Calculated properties

crystal	space group	case	theory	electron affinity [eV]
Rb₃Sc₂Cl₉	R-3c, rhombohedral	(01-12)-oriented surface, terminated by a half layer of Cl, with Rb beneath, from the bulk band edges	r2SCAN+rVV10	3.40